[DFT-r2SCAN] bulk BP (F-43m) in which Se substitutes for 6.25% of the P (N_Se = 2.7×10²¹ cm⁻³), periodic dopants in charge state q = 0, undoped lattice parameters from r2SCAN, w/o SOC (remark: not checked against measurements): Fermi level position above the conduction band edge of the undoped host in the rigid-band approximation (RBA) at the same electron count = 0.468 eV, rigid-band density of states at the Fermi level of the undoped host at the same electron concentration = 9.4e+21 per eV per cm³
[rev-vdW-DF2] bare (111)-oriented silver surface, ordered monolayer of the alkyne C14H26 (R-C≡CH → RCC* + ½ H2, R = dodecyl), 2-molecule cell, 3.97 molecules/nm²: number of gauche defects in the chains = 0 per cell, average number of molecule–surface bonds = 3 per molecule, average distance from the adsorbate's C to the surface Ag atoms it is bonded to = 2.31 angstrom
[DFT-r2SCAN] Lu7Pd2Te2 [Imm2], r2SCAN structure, axes a < c < b: Sharvin conductance per unit area through the (111) plane = 0.415 ×10¹⁵ S/m²
[rev-vdW-DF2//r2SCAN+rVV10] clean (111) surface of Cu₂O following HBr adsorption to a coverage of 9.7 molecules/nm², removal of one surface atom as CuBr(g), 1.24 nm² surface cell (remark: not checked against measurements; a rebuilt layer, which a real surface needn't reach; an upper bound): energy required for removal at the least strongly held site found, any ligands being taken from the surface = 2.35 eV
[DFT-r2SCAN] TiN [Fm-3m], ordered alloy with Co on 1 of 8 Ti sites, neutral Ti7CoN8 cell of symmetry Fm-3m, in tension along [100], other stresses relaxed: volume change at 1% tensile strain = 0.6 %, volume change at 2.5% tensile strain = 1.5 %, volume change at 5% tensile strain = 3.1 %, volume change at 7.5% tensile strain = 4.8 %, volume change at 10% tensile strain = 6.5 %, volume change at 12.5% tensile strain = 8.2 %
[r2SCAN on HSE06 geometries] hafnon (hafnium silicate), fluorine-hydrogen pair (F_O–Hᵢ), defect charge +1, electron spin 1/2, point symmetry ~C1 (remark: this charge is never the stable one): total fluorine spin population = 0.06 electrons, total hydrogen spin population = 0.62 electrons, total hafnium spin population = 0.01 electrons, total oxygen spin population = 0.30 electrons, total silicon spin population = 0.01 electrons
[DFT-PBEsol] hydroxylated α-Al₂O₃(0001) with a bridging OH density of 15.3 nm⁻², band of the O-H stretch of hydrogen-bonded OH bonded to two Al (one mode per cell) at the reacting site after the step O-H* + O-Hf(OH)3* → (O)2Hf(OH)2* + H2O (earlier: HfCl4 binds at O-H and loses Cl as HCl, then H2O replaces the grafted group's Cl with OH, releasing HCl (three times)), cell area 1.4 nm² (remark: such values missed their lab check in r2SCAN+rVV10; the product may have lower forms): wave number (harmonic) = 3313 cm-1
[r2SCAN ΔSCF on r2SCAN+rVV10 geometries] Si₀.₅Ge₀.₅(100) surface with OH bound to the Si atom and H to the Ge atom of each dimer, on alternating sides of the row, C atom (in C11H24N3Zr; bonded to 3 H and N; one of 6 alike) of reacted ZrCp(NMe2)3 (turned into C11H24N3Zr (with H from the slab, on O)), adsorbed at an areal density of 0.82/nm² (remark: not checked against measurements; one random arrangement of the alloy; other products may be lower): ΔEB(C 1s) vs. gas-phase CpZr[N(CH3)2]3 (C bonded to 3 H and N) = -0.67 eV, initial-state part of the C 1s shift (relative to C bonded to 3 H and N in gaseous ZrCp(NMe2)3) = 0.32 eV, ΔBE_fs of C 1s referenced to C bonded to 3 H and N in gaseous ZrCp(NMe2)3 = -0.99 eV
[RPBE//rev-vdW-DF2] reaction AlH(N(CH3)2)2* → Al(N(CH3)2)2* + H* on Al-terminated NiAl(100): forward activation barrier from the adsorbed reactant = 0.48 eV, transition-state energy relative to the gas-phase reactant = -1.47 eV
[DFT-HSE06] beta-Si3N4 [P63/m], O on N's site next to a vacancy of N, on the N site with 3 Si neighbours at a mean 1.73 Å and the N site with 3 Si neighbours at a mean 1.74 Å, net spin 0 μB at charge -2 and 1 μB at charge -3 (remark: such values missed their lab check): ΔE_rel at q = -2, initial geometry q = -3 = 1.02 eV, Huang–Rhys S of the final charge state -2 after a vertical transition at the geometry of charge state -3 = 26, effective harmonic phonon energy of the q = -2 potential energy curve in the -2/-3 configuration coordinate diagram = 33 meV, ΔE_rel at q = -3, initial geometry q = -2 = 1.00 eV, Huang–Rhys S of the final charge state -3 after a vertical transition at the geometry of charge state -2 = 24, effective harmonic phonon energy of the q = -3 potential energy curve in the -2/-3 configuration coordinate diagram = 36 meV
[DFT-PBEsol] a single Co adatom on Al(111) with Mn in a quarter of its top layer (remark: the adatom is metastable, as it's lower once it enters or rearranges the surface; the adatom is partly embedded, or the surface buckles under it; functionals disagree on its spin; the added element's arrangement is assumed): ΔEex (exchange with a surface atom) = -0.370 eV
[optB88-vdW//rev-vdW-DF2] reaction Rh(C2H4)2(acac)* → Rh(C2H4)2* + acac* on Rh(111) precovered with 10.2 H per nm², 1.57 nm² cell, acac: acetylacetonate (remark: the same calculation in rev-vdW-DF2 missed its lab check on clean surfaces' barriers; any barrier to entering the layer is left out): transition-state energy relative to the gas-phase reactant = -1.66 eV
[DFT-r2SCAN] cubic zirconium nitride [Fm3̄m], added Pd atom, N-site kick-out, with the displaced N kept in the cell: QTAIM atomic charge q(Pd) = -1.22 e, magnetic moment on the Pd atom = 0 μ_B, relaxation volume ΔV_rel = 25.3 Å3, nearest Pd–N separation = 2.02 angstrom, nearest Pd–Zr separation = 2.44 angstrom
[RPBE//rev-vdW-DF2] dissociation of adsorbed CH₃OH into adsorbed CH₂OH and H on Ir(111) at an EtCp precoverage of 1.9 nm⁻², surface cell area 1.61 nm² (remark: any barrier to entering the layer is left out): transition-state energy relative to the gas-phase reactant = 1.02 eV
[DFT-r2SCAN] InAlP2 (P-4m2) with Si on 3.12% of the In sites (3.4×10²⁰ cm⁻³), ordered alloy, periodic array of neutral dopants, at the undoped r2SCAN lattice, no spin-orbit coupling (remark: not checked against measurements): VBM shift upon doping, with host-core alignment = -0.018 eV, fraction of spectral weight preserved at the valence band edge = 97 %, fraction of the valence band edge state on silicon = 0.1 %, doping-induced conduction band edge shift (aligned at the host cores) = -0.068 eV, spectral weight retained by the conduction band edge = 91 %, atom-projected weight of Si at the conduction band edge EC = 4.1 %
[DFT-r2SCAN] As vacancy near the interface of Al₂O₃ on an As-terminated GaAs(001) surface, 6.5 Å into the GaAs from interface 1, the upper As-terminated (001) face of GaAs against Al2O3, at a site bonded to 4 Ga (remark: one site in one model; a metastable level in HSE06; the defect moves or rebonds away from this site; not converged with the cell's size; the same calculation in HSE06 missed its lab check): (-1/-2) charge transition level above the VBM of GaAs = 0.65 eV, (-2/-3) charge transition level above the VBM of GaAs = 0.35 eV
[DFT-HSE06] rhombohedral LaAlO3 [R-3c], interstitial H, net spin 1 μB at charge 0 and 0 μB at charge -1 (remark: one charge is never the lowest (negative U); such values missed their lab check): ΔE_rel at q = 0, initial geometry q = -1 = 1.36 eV, ΔE_rel at q = -1, initial geometry q = 0 = 2.05 eV
[DFT-r2SCAN] tin-doped α-Ga₂O₃ (R-3c), 6.25% Ga-site substitution, 2.6×10²¹ cm⁻³, periodic dopants in charge state q = 0, undoped lattice parameters from r2SCAN, w/o SOC (remark: the same calculation in HSE06 missed its lab check): calculated doping-induced change in the separation of the host-like conduction and valence band edges = -0.130 eV
[HSE06 on r2SCAN geometries] amorphous InGaZnO₄ cooled from the melt at 270 K/ps, O atom (bonded to 2 In and 1 Zn; 2.98 Å from the defect) at two interstitial H from a split H2 (charge 0; as one H on metal and a hydroxyl; the metals nearest to either H are Zn at 1.7 Å, In at 2.1 Å, Zn at 2.5 Å, Zn at 2.5 Å and In at 2.7 Å) (remark: such values missed their lab check; a learned potential made the glass): ¹⁷O NMR quadrupolar coupling parameter C_Q = 4.21 MHz
[DFT-r2SCAN] an O vacancy near the interface of Al2SiO5 on GaN(0001), 0.8 Å into the amorphous Al2SiO5 from interface 1, the Ga face, (0001), of GaN against Al2SiO5, at a site bonded to 2 Al + 1 Ga (remark: one site in one model; a lower structure may be missing; the same calculation in HSE06 missed its lab check): effective correlation energy U_eff at charge state +1 = 0.39 eV
[r2SCAN on r2SCAN+rVV10 geometries] dehydrated a-SiO₂ (strained, exposed Si sites, 1.4 free OH nm⁻²), C atom (bonded to 3 H and N; one of 6 alike) of intact adsorbed SiH(NMe2)3, adsorbed at an areal density of 0.69/nm² (remark: one small patch, and a learned potential made the glass; the surface is metastable, as it has a lower form; at best metastable, as a reacted form is lower): initial-state Bader charge of C (no core hole) = 0.37 e, Q_Bader of C (final state, incl. core-hole charge) = -0.73 e, Bader electrons gained by the adsorbate upon core-hole creation (overestimates the charge transfer) = 0.07, spread of initial-state C 1s binding-energy shifts over like sites (maximum minus minimum) = 0.59 eV
[DFT-r2SCAN] Zr at the coincidence-site interface formed by Cu(111) and 3C-SiC(1̄1̄1̄) with C termination, one impurity atom per 0.72 nm², near-coincidence match of 13:9 surface cells, in-plane rotation 13.9°, misfit accommodated by straining SiC -1.4% and -1.4% (remark: this method missed its lab check; an idealized interface, with no sites tried inside the SiC; includes a transfer of charge that parted faces wouldn't have): Rice-Wang strengthening energy per solute atom (positive = strengthening, negative = embrittling), solute remaining on the SiC surface = -1.47 eV, solute-induced change in the work of separation per unit area, with the solute left on the SiC fracture surface = -0.33 J m⁻²
[ωB97M-V/SMD//B3LYP-D4] second intermediate in the aqueous cleavage of the Zr-O bond of Zr(OSiH3)2(OH)-OSiH3 (a cluster model of a silicate of Zr) by HF with H3O⁺, 3 further explicit waters, etchant at 1 mol/L, its parts already together, a path on which the metal first binds the new group; at this point: with the bond whole and a new group other than water on the metal: Wiberg bond order (WBO) of the zirconium–oxygen bond to the leaving group = 0.86, IAO net charge q(Zr) of the central atom = 1.79 e, partial charge on the leaving oxygen from intrinsic atomic orbital analysis = -0.92 e, Zr-F WBO (newly formed bond) = 0.71
[DFT-r2SCAN] sinoite (disilicon dinitride oxide), boron-oxygen pair (B_Si–O_N), charge 0, C1 symmetry, local vibrational mode: the 2nd highest of 2, in a phonon gap (remark: its lab check passed, but had no case like this; may lie within the host's longitudinal optical band): Δω_harm (¹¹B→¹⁰B at defect B) = 3.8 cm-1
[TASK on r2SCAN geometries] Sn_B-doped cubic BN (F-43m) at 3.12% B-site occupancy (2.7×10^21 cm^-3), periodic dopants in charge state q = 0, undoped lattice parameters from r2SCAN, w/o SOC (remark: not checked against measurements): EF − EC = 0.718 eV
[r2SCAN ΔSCF] ordered Hf₀.₅Zr₀.₅O₂ [Pc], lanthanum-tungsten pair (La_Zr–W_Hf), polar orthorhombic phase, Hf and Zr in alternate (001) planes, charge +1, atom: W with 7 O at 1.84 to 2.28 Å, part of the defect (remark: such values missed their lab check, which had only other elements): W 4f core-level shift with respect to W_Hf in the +2 charge state = -0.23 eV, initial-state contribution to the W 4f core-level shift relative to substitutional W on the Hf site in charge state +2 = -0.26 eV, final-state screening term in ΔEB(W 4f) relative to W_Hf(q = +2) = 0.03 eV
[DFT-HSE06] hexagonal germanium dioxide, substitutional sulfur on the oxygen site, μ_tot(q = +2) = 0 μB, μ_tot(q = +1) = 1 μB, q = +1 in a metastable atomic configuration (remark: it has rearranged away from the named sites; the same atoms are lower as another defect): double donor level (+1/+2) above Ev = 3.05 eV, double donor level (+1/+2) below Ec = 2.53 eV
[r2SCAN ΔSCF on r2SCAN+rVV10 geometries] TiO₂(101) (anatase, clean surface), F atom (bonded to Ti of the surface) of reacted SiF4 (split into F3Si (on O and Ti) and F (on Ti)), adsorbed at an areal density of 0.86/nm² (remark: its lab check passed, but had no case like this; other products may be lower): F 1s core ionization energy (relative to the vacuum level of the surface with no adsorbate, calibrated using one experimental peak) = 689.36 eV
[PBEsol ΔSCF on r2SCAN+rVV10 geometries] bare monoclinic HfO2(-111), N atom (in C2H6N; bonded to 2 C, and to Hf of the surface) of the adsorbed product of the step ZrCp(NMe2)3 → Zr(C5H5)(NMe2)2* + NMe2*, coverage 0.76 per nm² (remark: not checked against measurements; the product may have lower forms): ΔEB(N 1s) referenced to the mean of 3 N atoms bonded to 2 C and Zr in gas-phase CpZr(NMe2)3 = -0.64 eV
[DFT-r2SCAN] cubic molybdenum [Im3̄m], cleavage through a sheet of Au on Mo sites in the (100) plane, gold sheet concentration 2.52/nm², equivalent to 1 in every 4 primitive planar cells, neutral supercell, split at an interlayer distance of 1.58 Å (remark: this method missed its lab check; r2SCAN probably overstates the clean faces' magnetism): change in relaxed cleavage energy per gold atom (energy of segregation from the crystal to the cleaved surface, negative means embrittlement) = -2.77 eV, relative change in relaxed cleavage energy compared with the pristine crystal = -16.4 %
[r2SCAN+rVV10] NO on Ge(100)-(2×1) with each dimer atom capped by a single Cl, molecular adsorption, coverage 0.78 nm⁻² (remark: at best metastable, as a reacted form is lower in r2SCAN+rVV10): slab deformation energy = 0.10 eV, ΔE_def of the adsorbate = 0.00 eV, adsorbate-slab interaction energy, excluding deformation energies = -0.25 eV, nonlocal correlation contribution to the adsorption energy (dispersion) = -0.19 eV, change in zero-point energy upon adsorption = 0.04 eV, highest harmonic vibrational frequency of the adsorbate = 1888 cm-1
[HISS] germanium vacancy (V_Ge) in the vicinity of the Ge(001)-HfO₂ interface, interface 1 (upper (001) face of Ge, against HfO₂), 3.2 Å into the Ge, site coordinated by 4 Ge, EF at VBM of Ge, Ge reference (remark: one site in one model; includes a wider rearrangement of the stack; not checked against measurements): ΔEf, charge state 0 = 1.85 eV